Compound & Symmetry & Case & Functional & Result & expt. \\
\hline
BNO₄ & P3₁21 & - & r2SCAN meta-GGA & V/N 7.6 A^3/atom & - \\
CdIn₂ & Fm3̄m & - & DFT (PBE) & D_calc 6.601 g cm⁻³; average distance from each atom to its closest neighbor 3.035 Å; cell length a 7.008 Å; mean bond length between the Cd site and its 8 nearest neighbours 3.035 Å & - \\
AgNi & P4/mmm & +2.4% uniaxial strain along [001], other dimensions held & DFT (PBEsol) & magnetic moment per atom 0.15 Bohr magnetons per atom & - \\
ordered W₀.₅Mo₀.₅N & P3m1 & - & PET-MAD-S 1.6 (machine-learned potential) & compression modulus 242 GPa & - \\
Y2Zr3Al3 & Amm2 & - & DFT (PBE) & average DOS within approximately ±0.2 eV of the Fermi level 0.852 states/eV per atom & - \\
IrRhAl₂ & P4/mmm & +1% biaxial strain in the (001) plane & DFT (PBEsol) & lowest ω_opt(Γ) (< 0 if imaginary) 122.7 1/cm & - \\
CdSn₅O₆ & Cm & - & HSE06@PBE & calculated Eg 1.02 eV & - \\
ordered W₀.₂₅Mo₀.₇₅N & P3̄m1 & - & PET-OMat-S (machine-learned potential) & lowest ω_opt(Γ) (< 0 if imaginary) 61.77 1/cm & - \\
AuCu₃Sn₄ & P6̄m2 & - & PET-OMAD-S (machine-learned potential) & formation energy from the elements -0.11 eV atom⁻¹ & - \\
perovskite SrTaNO₂ & - & +4.5% biaxial strain in the (100) plane & r2SCAN meta-GGA & hole conductivity effective mass (directional harmonic mean) 0.538 m0; strain energy 64.84 meV/atom; mean in-plane stress (negative in compression) 16.49 GPa & - \\
ordered W₀.₅Mo₀.₅O₃ & P4mm & - & DFT (PBE) & lowest ω_opt(Γ) (< 0 if imaginary) -354.7 1/cm & - \\
ordered In₀.₅Ga₀.₅As₀.₅Sb₀.₅ & Pmm2 & -1.2% biaxial strain in the (100) plane & PET-MAD-S 1.6 (machine-learned potential) & strain energy 2.874 meV/atom; mean in-plane stress (negative in compression) -1.331 GPa & - \\
Ga₂AlAs₃ & P3m1 & P3m1 order with 17% unlike pairs & HSE06@PBE & calculated minimum direct energy gap 1.246 eV & - \\
ZrMoCoSi₂ & I4̄m2 & +1% biaxial strain in the (001) plane & DFT (PBEsol) & perpendicular strain ε⊥ along the (001) normal -1.163 % & - \\
antimony trisulfide & C2/m & - & PBE0@PBE & calculated minimum direct energy gap 2.191 eV & Sb2S3 (Pnma): smallest direct gap 1.72 eV (single crystal, direct, optical absorption) \\
GeSi₂C₃ & P3m1 & - & GW (G0W0@PBE) & calculated minimum direct energy gap 3.887 eV & - \\